{"compound": "NbRh2Co", "space_group": "P4/mmm", "method": "r²SCAN", "volume [Å^3/atom]": 13.6}
{"compound": "FeSi", "space_group": "Pm-3m", "method": "r²SCAN", "volume [Å^3/atom]": 10.1}
{"compound": "TiPd", "space_group": "P4/nmm", "method": "RPA@PBEsol", "remark": "doubtful: it includes the strain energy of another functional's geometry", "E_form [eV/atom]": -0.53}
{"compound": "Ba5AuZn4", "space_group": "P4/mmm", "system": "uniaxially strained by +0.75% along [100]", "method": "HSE06", "volume [Å^3/atom]": 34.7}
{"compound": "Np2Rh2Al", "space_group": "P4/mbm", "method": "PBEsol", "volume [Å^3/atom]": 18.8}
{"compound": "GeSe2", "space_group": "I-42d", "system": "+2.4% equibiaxial strain in (001)", "experimental value": "unstrained GeSe2 (P21/c): band gap = 2.5 eV (crystalline)", "method": "PBEsol", "computed minimum direct energy gap [eV]": 1.658}
{"compound": "TiSi", "space_group": "Cmmm", "system": "uniaxially strained by +1.5% along [001]", "experimental value": "unstrained TiSi (Pnma): band gap = 0 eV (metallic, no gap)", "method": "GW (G₀W₀@PBE)", "computed band gap E_g [eV]": 0.00}
{"compound": "Be4CdTe5", "space_group": "P3m1", "method": "rMGGAC", "computed band gap E_g [eV]": 1.78}